Computed values

When antipolar orthorhombic (Pbca) Hf0.5Zr0.5O2 with Ca on 6.25% of the cation sites and Ta on 12.5% of the cation sites (stress-free, one quasi-random Hf13Zr13Ta4Ca2O64 cell) is calculated with PBEsol (remark: not checked against measurements), the computed energy band gap (counting any defect levels) is 3.27 eV.
We ran DD-PBE0 on r2SCAN+rVV10 geometries on a perovskite cell of 8 BaTiO3 units with 1 of its barium atoms replaced by cadmium (fully relaxed to zero stress, Cm) (remark: not checked against measurements; functionals give different space groups) and found that its computed energy band gap is 3.35 eV.